crystal & symmetry & functional & result \\
\hline
IrPbK3O6 & R-3c & r2SCAN meta-GGA & largest local spin moment inside an integration sphere 0.83 Bohr magnetons; mean spin splitting ⟨ΔEs⟩ of the filled bands (topmost 1 eV) 0.002 eV; mean spin splitting ⟨ΔEs⟩ of the empty bands (lowest 1 eV) 0.006 eV; energy difference E_non-AM − EAM between the most stable non-altermagnetic and altermagnetic orders 2.4 meV per magnetic atom \\
CsLuW2O8 & P2/c & r2SCAN meta-GGA & shear elastic modulus 31.0 GPa; E 75.4 GPa; Poisson's coefficient ν 0.22; volumetric mass density 7.45 g/cc; incompressibility K 36.1 GPa; universal anisotropy factor AU 1.9 \\